DFT results

- isolated neutral Ni–Y diatomic system, lowest electronic state found, relative to the separated-atom limit: scalar-relativistic ωB97M-V (remark: not checked against measurements) interaction potential at an internuclear distance of 1.2 Å 37.60 eV, interaction potential at an internuclear distance of 1.3 Å 22.11 eV, interaction potential at an internuclear distance of 1.4 Å 12.49 eV, interaction potential at an internuclear distance of 1.5 Å 6.607 eV, interaction potential at an internuclear distance of 1.6 Å 3.065 eV, interaction potential at an internuclear distance of 1.8 Å -0.278 eV
- In2O3 with an amorphous structure, In atom (bonded to 5 O; 3.38 Å from the defect) at interstitial H (charge +1; as a hydroxyl; nearest metals In at 2.6 Å, In at 2.7 Å, In at 2.8 Å, In at 2.9 Å and In at 3.1 Å): HSE06 on r2SCAN geometries (remark: such values missed their lab check, which had only other elements; a learned potential made the glass) C_Q (e²qQ/h) of ¹¹⁵In 137 MHz
- aqueous cleavage of the Si-O bond of Si(OH)3-OSiH3 (a cluster model of SiO2) by water (helped by NH4⁺), 3 additional explicit water molecules, 1 M etchant, associative mechanism: r2SCAN-D4/SMD//B3LYP-D4 (remark: this method missed its lab check) free energy of activation ΔG_act (25 °C, max. rise from reactants or any prior minimum) 76.9 kJ/mol, log10 of the reaction rate per bond in 1/s from the Eyring equation at 25 °C with 1 M etchant -0.7
- the reaction AlH(CH3)F* → AlHF* + CH3* on Al-terminated RuAl(100): rev-vdW-DF2 (remark: this method missed its lab check) E_TS − E_IS, with the adsorbed reactant as initial state 1.32 eV, energy of the activated complex relative to the reactant in the gas phase -1.03 eV
- gaseous GaCpCl2: PBE0-D3(BJ) r_min(Ga–C), centre to ligand 2.108 angstrom, largest Ga-C separation between central Ga and a ligand C 3.138 angstrom, r_min(Ga–Cl), centre to ligand 2.120 angstrom, largest Ga-Cl separation between central Ga and a ligand Cl 2.139 angstrom, IAO partial charge of the central Ga atom 0.84 e, Bader charge of the central Ga atom 1.51 e
- amorphous indium gallium zinc oxide with an atomic ratio of In:Ga:Zn = 4:2:3, H atom (neighbours Zn at 1.61 Å (which has 4 O), In at 2.05 Å (5 O); nearest O at 2.49 and 2.54 Å) at an O vacancy holding one H (charge -1; as H on metal; the missing O was bonded to 3 In and 1 Zn; nearest metals In at 1.9 Å, In at 2.2 Å, In at 2.2 Å, In at 2.4 Å and Zn at 2.9 Å): r2SCAN (remark: such values missed their lab check, which had only other elements; a learned potential made the glass; it may ionize in a larger cell; metals trap two of the electrons, and in HSE06 such forms are almost never as stable as charge +1) ²H QCC (C_Q) 0.064 MHz, η (EFG) 0.11
- heavily magnesium-doped InAs (F-43m, 1.1×10²¹ dopant atoms/cm³ on 6.25% of the indium sites), non-SOC calculation, ordered array of charge-neutral dopants, undoped r2SCAN+rVV10 cell parameters: LAK on r2SCAN geometries (remark: not checked against measurements) number of valence-band holes per acceptor 1
- bare NiSi(010), in the setting Pnma, whose b is the shortest axis, I atom (bonded to Si of the surface) of reacted SiH2I2 (split into SiH2 (on Ni and Si), I (on Ni) and I (on Si)), coverage 0.89 per nm²: r2SCAN+rVV10 (remark: the thin slab distorts; the surface is metastable, as it has a lower form; other products may be lower) length of the I-Si bond to the substrate 2.55 angstrom, height above the topmost non-hydrogen atom of the adsorbate-free surface 2.3 angstrom